Calculated properties

| Formula | System | Theory | Remark | Result |
|---|---|---|---|---|
| substrate-free ZrO2 film 6 cation layers thick, cut parallel to the (010) plane of the monoclinic P21/c crystal | each surface carrying 1 added H2O per 27 Å² | r²SCAN+rVV10 | not checked against measurements; sensitive to the arrangement of H; the k-mesh can miss a band edge | electron affinity χ referenced to the bulk CBM on the side with the higher vacuum level 2.96 eV; electron affinity (EA) based on the bulk conduction band edge, on the side where the vacuum level is lower 2.69 eV |
| isolated AlN(100) slab of 6 cation planes built from the B1 (Fm-3m) phase | bare surfaces | HSE06 on r²SCAN+rVV10 geometries | not checked against measurements; the k-mesh can miss a band edge | electron affinity from the bulk CBM, averaged over both surfaces -0.82 eV |
| free-standing α-Al2O3 in the corundum structure (R-3c, (11-20) slab, thickness = 6 cation layers) | indexing cell 4.8 Å × 4.8 Å × 13.0 Å, NH3 uptake of 1 per 36 Å² per side | r²SCAN+rVV10 | not checked against measurements; sensitive to the arrangement of H; the k-mesh can miss a band edge | electron affinity from the bulk CBM, averaged over both surfaces -0.49 eV |
| a free-standing (11-20) film of 6 cation layers cut from wurtzite (P63mc) ZnO | bare | r²SCAN+rVV10 | not checked against measurements; the k-mesh can miss a band edge | electron affinity from the bulk CBM, averaged over both surfaces 5.12 eV |